Calculated properties

Fe₆InGaB [P-6, hexagonal] by DFT-PBEsol → density of states within about 0.4 eV of the Fermi level 0.741 states/eV per atom, spin polarisation near the Fermi level -42.23 %, largest spin moment on one atom 2.374 μB, magnetocrystalline anisotropy (positive for an easy axis) -0.053 meV/atom, magnetocrystalline anisotropy per volume (positive for an easy axis) -0.713 MJ/m³, orbital moment of the most magnetic element 0.065 μB
MgScPt₄Si₂ [Amm2, orthorhombic] by HSEsol → density of states within about 0.4 eV of the Fermi level 0.238 states/eV per atom
Hf4MoGe3 [C2/c] by optB88-vdW → density of states within about 0.4 eV of the Fermi level 0.539 states/eV per atom
CdCu₅As₂S₆Se₂ [P1, triclinic], intermediate pair by HISS → density of states within about 0.4 eV of the Fermi level 0.183 states/eV per atom
Bi2Te3-type indium(III) telluride, ruthenium at the indium position, 1/14 substitution by HISS → density of states within about 0.4 eV of the Fermi level 0.230 states/eV per atom
Pt₃Al [Pm-3m, cubic], palladium at the aluminum position, doped with 25% palladium by DFT (r2SCAN) → density of states within about 0.4 eV of the Fermi level 0.788 states/eV per atom
Nb₇Mo [I4/mmm, tetragonal], rhenium at the molybdenum position, 1/4 substitution by DFT (r2SCAN) → density of states within about 0.4 eV of the Fermi level 1.195 states/eV per atom
ZnC [P-3m1, trigonal] by HISS (remark: doubtful) → density of states within about 0.4 eV of the Fermi level 0.156 states/eV per atom
Hf₄GaN₂ [P2₁/m, monoclinic], neutral hafnium vacancy (3-fold site), calculated in a cell of 28 atoms by DFT (r2SCAN) → density of states within about 0.4 eV of the Fermi level 0.312 states/eV per atom
SrPdRhGe₂ [P4/nmm, tetragonal], neutral germanium on the rhodium site, calculated in a cell of 30 atoms by r2SCAN+SOC → density of states within about 0.4 eV of the Fermi level 0.429 states/eV per atom
VWGeSi₃ [Amm2, orthorhombic] by r2SCAN-L → density of states within about 0.4 eV of the Fermi level 0.329 states/eV per atom
1T-zirconium ditelluride, tantalum at the zirconium position, 1/9 substitution by HSE06+D3(BJ) → density of states within about 0.4 eV of the Fermi level 0.234 states/eV per atom
CaPtPdGa₂ [P4/nmm, tetragonal], neutral gallium on the palladium site, calculated in a cell of 30 atoms by DFT (r2SCAN) → density of states within about 0.4 eV of the Fermi level 0.454 states/eV per atom
TiRuSi [P-62m] by DFT (r2SCAN) (remark: doubtful: the average over energy may be far from the value at the Fermi level itself, and can even change the other way) → density of states within about 0.4 eV of the Fermi level 0.628 states/eV per atom
Sb2CrS6 [P-1], P substituting for S (next to 1 Cr and 2 Sb), 1 in 24 by r2SCAN+rVV10 → density of states within about 0.4 eV of the Fermi level 0.258 states/eV per atom, net spin moment of the cell 9.933 μB, largest spin moment on one atom 2.922 μB
Zr₂ZnIn [P4/mmm, tetragonal], neutral interstitial indium, calculated in a cell of 32 atoms by HISS (remark: doubtful: a label or description may not fit the structure that was computed) → density of states within about 0.4 eV of the Fermi level 0.566 states/eV per atom